First-principles data

Within HSE06, a neutral nitrogen interstitial defect (N_i) in ZrFe10Si2 (space group #12) (26-atom cell, from the pure elements) (remark: doubtful: it includes the strain energy of another functional's geometry) is found to have a defect formation energy of 1.0 eV.
A neutral Ga interstitial in YAu3Ga2 (space group P-1) (24-atom cell, from the pure elements) was studied in LDA (remark: doubtful: it includes the strain energy of another functional's geometry), where its defect formation energy equals 0.4 eV.
Neutral boron on the gallium site (BGa) (site 1 of 4) in Ga4BAs3Sb2 (space group #160) (40-atom cell, from the pure elements) was studied in PBEsol, where its defect formation energy equals 1.7 eV.
Within r²SCAN, neutral ruthenium on the titanium site (RuTi) in TiRuIrSn (space group #119) (32-atom cell, from the pure elements) is found to have a defect formation energy of 2.8 eV.
A neutral silicon monovacancy (VSi) (12-fold site) in Ti2MoC2Si (space group #156) (48-atom cell, from the pure elements) was studied in PBEsol, where its defect formation energy equals 2.3 eV.
A neutral Mg vacancy (next to 10 Mg and 2 Pd) in Mg5Pd (space group P31m) (72-atom cell, Mg-rich) was studied in MACE-MPA-0 (machine-learned potential), where its defect formation energy equals 0.7 eV.
Within SevenNet-l3i5 (machine-learned potential), a neutral rubidium monovacancy (VRb) in RbK2SbBr6 (space group #146) (40-atom cell, from the pure elements) is found to have a defect formation energy of 2.9 eV.
Within MACE-MPA-0 (machine-learned potential), neutral hafnium on the niobium site (HfNb) in LaHfNbN3 (space group #11) (24-atom cell, from the pure elements) is found to have a defect formation energy of -0.8 eV.
A neutral Ni vacancy (next to 10 Ni and 2 Zn) in Ni7Zn (space group Fm-3m) (32-atom cell, Ni-rich) was studied in r²SCAN (remark: doubtful), where its defect formation energy equals 1.5 eV.
Within PBEsol, a neutral N vacancy (site 2 of 3) in Ti3CrCN3 (space group R3m) (32-atom cell, from the pure elements) is found to have a defect formation energy of 1.9 eV.
The neutral zirconium self-interstitial (Zr_i) in Sc2ZrGaN (space group #123) (30-atom cell, from the pure elements) was studied in HSE06 (remark: doubtful: it includes the strain energy of another functional's geometry), where its defect formation energy equals 4.6 eV.
Within PBEsol, neutral copper on the platinum site (CuPt) (site 2 of 4) in Pt7Cu4 (space group #2) (33-atom cell, Cu-rich) is found to have a defect formation energy of -0.3 eV.
A neutral cobalt monovacancy (VCo) in CoCuIn2 (space group #123) (32-atom cell, from the pure elements) was studied in PBEsol, where its defect formation energy equals -0.5 eV.
Within WC, neutral germanium on the arsenic site (GeAs) in Hf6GeAs2 (space group #157) (27-atom cell, from the pure elements) (remark: doubtful: it includes the strain energy of another functional's geometry) is found to have a defect formation energy of 0.2 eV.
Neutral lithium on the phosphorus site (LiP) in LiCoPO4 (space group #15) (42-atom cell, from the pure elements) was studied in r²SCAN (remark: doubtful), where its defect formation energy equals 5.9 eV.
Neutral boron on the gallium site (BGa) (site 1 of 2) in Ga2Al2BAs5 (space group #160) (40-atom cell, from the pure elements) was studied in optPBE-vdW (remark: doubtful: it includes the strain energy of another functional's geometry), where its defect formation energy equals 1.0 eV.
A neutral magnesium monovacancy (VMg) in MgAu6 (space group #123) (28-atom cell, Mg-rich) was studied in MS1 (remark: doubtful: it includes the strain energy of another functional's geometry), where its defect formation energy equals 2.3 eV.
Within PBEsol, a neutral carbon monovacancy (v_C) (next to 2 Ti and 4 V) in TiVC (space group #119) (30-atom cell, from the pure elements) is found to have a defect formation energy of 2.6 eV.
Within HSE06, neutral arsenic on the indium site (AsIn) in ordered In0.5Al0.5P0.75As0.25 (space group #42) (32-atom cell, from the pure elements) (remark: doubtful: it includes the strain energy of another functional's geometry) is found to have a defect formation energy of 2.3 eV.
A neutral tantalum monovacancy (VTa) (next to 5 Pd and 9 Ta) in Ta3Pd2 (space group #139) (25-atom cell, Pd-rich) was studied in r2SCAN-L (remark: doubtful: it includes the strain energy of another functional's geometry), where its defect formation energy equals 2.2 eV.
A neutral Sr interstitial in Sr3MoO6 (space group R-3) (40-atom cell, from the pure elements) was studied in AM05 (remark: doubtful: it includes the strain energy of another functional's geometry), where its defect formation energy equals 0.7 eV.
Within r2SCAN+D3(BJ), a neutral palladium monovacancy (VPd) in TiNbPdZn (space group #99) (32-atom cell, from the pure elements) is found to have a defect formation energy of 2.5 eV.
Within PBEsol, a neutral copper monovacancy (VCu) in CuInSn2 (space group #123) (32-atom cell, from the pure elements) is found to have a defect formation energy of -0.2 eV.
A neutral aluminum monovacancy (VAl) in ordered Hf0.5Ti0.5In0.5Al0.5 (space group #99) (32-atom cell, from the pure elements) was studied in r2SCAN+SOC (remark: doubtful: it includes the strain energy of another functional's geometry), where its defect formation energy equals 3.2 eV.